First-principles data

Formula, Symmetry, Theory, Result
monoclinic Ag₃PF₆Br₂, C2/m, r²SCAN, n(F 2p) per atom summed over filled states 5.6; occupied F 2p band center relative to the valence band maximum -5.34 eV
tetragonal Mn₂K₃Br₂Cl₅, I4/mmm, r²SCAN+U+rVV10, n(K 3p) per atom summed over filled states 6.0; occupied K 3p band center relative to the valence band maximum -12.22 eV; n(Mn 3d) per atom summed over filled states 5.2; occupied Mn 3d band center relative to the valence band maximum -2.67 eV; n(Br 4p) per atom summed over filled states 5.7; occupied Br 4p band center relative to the valence band maximum -1.11 eV
tetragonal Mg-Zr-Rh compound MgZrRh₂, P4/mmm, r²SCAN, n(Zr 4d) per atom summed over filled states 3.0; DOS-weighted average of E − E_F over occupied Zr 4d states -3.31 eV; n(Rh 4d) per atom summed over filled states 8.5; DOS-weighted average of E − E_F over occupied Rh 4d states -3.00 eV
monoclinic cesium yttrium bismuth sulfide Cs₃YBi₂S₆, C2/m, r²SCAN+rVV10, n(Cs 5p) per atom summed over filled states 6.0; occupied Cs 5p band center relative to the valence band maximum -8.26 eV; n(Y 4d) per atom summed over filled states 1.7; n(Bi 6s) per atom summed over filled states 2.0; occupied Bi 6s band center relative to the valence band maximum -9.53 eV; n(Bi 6p) per atom summed over filled states 2.1
rhombohedral Ta₂CrSe₂S₄, R3m, r²SCAN+rVV10, n(Cr 3d) per atom summed over filled states 5.0; DOS-weighted average of E − E_F over occupied Cr 3d states -2.04 eV; n(Ta 5d) per atom summed over filled states 3.8; n(Se 4p) per atom summed over filled states 4.3; DOS-weighted average of E − E_F over occupied Se 4p states -2.82 eV; n(S 3p) per atom summed over filled states 4.4
rhombohedral scandium tungsten carbide ScWC₂, R3̄m, r²SCAN, n(Sc 3d) per atom summed over filled states 1.9; n(W 5d) per atom summed over filled states 4.5; n(C 2p) per atom summed over filled states 3.4; DOS-weighted average of E − E_F over occupied C 2p states -3.88 eV
rhombohedral CeNa₈Si₆O₁₈, R3̄m, r²SCAN, n(O 2p) per atom summed over filled states 5.1; occupied O 2p band center relative to the valence band maximum -2.16 eV
orthorhombic Ba-Zn-Bi compound Ba₄ZnBi₈, Pmm2, r²SCAN+rVV10, n(Ba 5p) per atom summed over filled states 6.0; DOS-weighted average of E − E_F over occupied Ba 5p states -13.99 eV; n(Zn 3d) per atom summed over filled states 10; DOS-weighted average of E − E_F over occupied Zn 3d states -7.82 eV; n(Bi 6s) per atom summed over filled states 1.9; DOS-weighted average of E − E_F over occupied Bi 6s states -10.76 eV
monoclinic Sr-Ga compound Sr₅Ga₄, C2/m, r²SCAN, n(Ga 4s) per atom summed over filled states 1.4; DOS-weighted average of E − E_F over occupied Ga 4s states -5.77 eV; n(Ga 4p) per atom summed over filled states 3.0; DOS-weighted average of E − E_F over occupied Ga 4p states -1.30 eV
cubic MgLi₆Br₂Cl₆, Fm3̄m, r²SCAN, n(Br 4p) per atom summed over filled states 5.7; occupied Br 4p band center relative to the valence band maximum -1.07 eV; n(Cl 3p) per atom summed over filled states 5.8; occupied Cl 3p band center relative to the valence band maximum -1.33 eV
KPbLaCl6, P42nm, r²SCAN+rVV10, n(K 3p) per atom summed over filled states 6.0; occupied K 3p band center relative to the valence band maximum -11.18 eV; n(Pb 6s) per atom summed over filled states 2.0; occupied Pb 6s band center relative to the valence band maximum -5.50 eV; n(Pb 6p) per atom summed over filled states 1.2; n(La 5d) per atom summed over filled states 1.5
monoclinic zirconium bismuth telluride Zr₃BiTe, P2₁/m, r²SCAN+rVV10, n(Te 5s) per atom summed over filled states 1.7; DOS-weighted average of E − E_F over occupied Te 5s states -12.25 eV; n(Te 5p) per atom summed over filled states 4.3; DOS-weighted average of E − E_F over occupied Te 5p states -4.01 eV
monoclinic La-Ni-Ag compound La₄Ni₂Ag₃, P2/m, r²SCAN, n(La 5d) per atom summed over filled states 2.4; DOS-weighted average of E − E_F over occupied La 5d states -1.86 eV; n(La 4f) per atom summed over filled states 0.2; DOS-weighted average of E − E_F over occupied La 4f states -1.62 eV; n(Ni 3d) per atom summed over filled states 8.9; DOS-weighted average of E − E_F over occupied Ni 3d states -1.90 eV
orthorhombic Rh-Zn-Ga compound Rh₂ZnGa, Pmma, r²SCAN, n(Ga 4p) per atom summed over filled states 2.2; DOS-weighted average of E − E_F over occupied Ga 4p states -4.21 eV
KNa2ScI6, R3, r²SCAN+rVV10, n(K 3p) per atom summed over filled states 6.0; occupied K 3p band center relative to the valence band maximum -12.64 eV; n(Sc 3d) per atom summed over filled states 1.6; n(I 5p) per atom summed over filled states 5.5; occupied I 5p band center relative to the valence band maximum -1.12 eV
rhombohedral manganese titanium sulfide MnTi₂S₄, R3m, r²SCAN, n(Mn 3d) per atom summed over filled states 5.3; DOS-weighted average of E − E_F over occupied Mn 3d states -3.52 eV; n(Ti 3d) per atom summed over filled states 2.7; DOS-weighted average of E − E_F over occupied Ti 3d states -2.86 eV; n(S 3p) per atom summed over filled states 4.8; DOS-weighted average of E − E_F over occupied S 3p states -4.05 eV
trigonal Ni-Cu-Ga compound Ni₄Cu₃Ga₂, P3̄m1, r²SCAN, n(Ga 4p) per atom summed over filled states 2.7; DOS-weighted average of E − E_F over occupied Ga 4p states -4.24 eV
rhombohedral Li-Sc-Mg-Hg compound LiSc₂MgHg₄, R3̄m, r²SCAN, n(Sc 3d) per atom summed over filled states 2.3; DOS-weighted average of E − E_F over occupied Sc 3d states -1.68 eV; n(Hg 5d) per atom summed over filled states 9.9; DOS-weighted average of E − E_F over occupied Hg 5d states -7.83 eV
monoclinic radium tantalum fluoride RaTaF₇, P2₁/m, r²SCAN, n(Ta 5d) per atom summed over filled states 2.0; occupied Ta 5d band center relative to the valence band maximum -3.35 eV; n(F 2p) per atom summed over filled states 5.6; occupied F 2p band center relative to the valence band maximum -1.65 eV
BaSbTeO6, P312, r²SCAN, n(Ba 5p) per atom summed over filled states 5.9; DOS-weighted average of E − E_F over occupied Ba 5p states -12.74 eV; n(Sb 5s) per atom summed over filled states 0.7; DOS-weighted average of E − E_F over occupied Sb 5s states -10.13 eV; n(Sb 5p) per atom summed over filled states 1.0; DOS-weighted average of E − E_F over occupied Sb 5p states -6.85 eV
tetragonal Sr-Ir-Pd-Sn compound SrIrPdSn₂, P4/nmm, r²SCAN, n(Sn 5p) per atom summed over filled states 2.8; DOS-weighted average of E − E_F over occupied Sn 5p states -3.08 eV
trigonal ordered RbYSe₁.₅S₀.₅, P3m1, r²SCAN+rVV10, n(Rb 4p) per atom summed over filled states 6.0; occupied Rb 4p band center relative to the valence band maximum -10.54 eV; n(Y 4d) per atom summed over filled states 1.7; n(Se 4p) per atom summed over filled states 4.9; occupied Se 4p band center relative to the valence band maximum -1.49 eV; n(S 3p) per atom summed over filled states 5.0
rhombohedral strontium cobalt oxide SrCoO₃, R3̄m, r²SCAN+U, n(Co 3d) per atom summed over filled states 6.8; DOS-weighted average of E − E_F over occupied Co 3d states -4.99 eV; n(O 2p) per atom summed over filled states 5.1; DOS-weighted average of E − E_F over occupied O 2p states -2.52 eV
orthorhombic Rb₃Al₂P₃O₁₂, Cmc2₁, r²SCAN, n(Rb 4p) per atom summed over filled states 6.0; occupied Rb 4p band center relative to the valence band maximum -8.58 eV; n(Al 3p) per atom summed over filled states 0.7; occupied Al 3p band center relative to the valence band maximum -5.21 eV; n(P 3p) per atom summed over filled states 1.1; occupied P 3p band center relative to the valence band maximum -5.24 eV
trigonal cesium manganese actinium bromide CsMnAcBr₆, P3̄1c, r²SCAN+U+rVV10, n(Cs 5p) per atom summed over filled states 6.0; occupied Cs 5p band center relative to the valence band maximum -6.72 eV; n(Mn 3d) per atom summed over filled states 5.2; occupied Mn 3d band center relative to the valence band maximum -2.94 eV; n(Ac 6d) per atom summed over filled states 1.6; n(Ac 5f) per atom summed over filled states 0.4
orthorhombic potassium cadmium telluride K₂CdTe₂, Ibam, r²SCAN+rVV10, n(Te 5p) per atom summed over filled states 5.2; occupied Te 5p band center relative to the valence band maximum -1.09 eV
LaCu2InGe, P4/nmm, r²SCAN, n(La 5d) per atom summed over filled states 2.2; DOS-weighted average of E − E_F over occupied La 5d states -2.27 eV; n(La 4f) per atom summed over filled states 0.2; DOS-weighted average of E − E_F over occupied La 4f states -1.75 eV; n(Cu 3d) per atom summed over filled states 9.7; DOS-weighted average of E − E_F over occupied Cu 3d states -3.18 eV
tetragonal Ti₄Sb₂N, I4/mmm, r²SCAN, n(N 2p) per atom summed over filled states 4.2; DOS-weighted average of E − E_F over occupied N 2p states -5.56 eV
ZrPd6Au, P4/mmm, r²SCAN, n(Zr 4d) per atom summed over filled states 2.7; DOS-weighted average of E − E_F over occupied Zr 4d states -3.01 eV; n(Pd 4d) per atom summed over filled states 9.3; DOS-weighted average of E − E_F over occupied Pd 4d states -2.60 eV; n(Au 5d) per atom summed over filled states 9.7; DOS-weighted average of E − E_F over occupied Au 5d states -4.11 eV
orthorhombic zirconium oxide ZrO₂, Pnma, r²SCAN, n(Zr 4d) per atom summed over filled states 1.7; occupied Zr 4d band center relative to the valence band maximum -3.11 eV; n(O 2p) per atom summed over filled states 4.9; occupied O 2p band center relative to the valence band maximum -2.09 eV
orthorhombic niobium iodide NbI₄, Cmc2₁, r²SCAN+rVV10, n(Nb 4d) per atom summed over filled states 4.0; occupied Nb 4d band center relative to the valence band maximum -2.63 eV; n(I 5p) per atom summed over filled states 5.1; occupied I 5p band center relative to the valence band maximum -2.41 eV
orthorhombic Nb₄BC₂, Cmcm, r²SCAN, n(Nb 4d) per atom summed over filled states 4.0; DOS-weighted average of E − E_F over occupied Nb 4d states -3.30 eV; n(B 2p) per atom summed over filled states 2.5; DOS-weighted average of E − E_F over occupied B 2p states -3.04 eV; n(C 2p) per atom summed over filled states 3.2; DOS-weighted average of E − E_F over occupied C 2p states -4.45 eV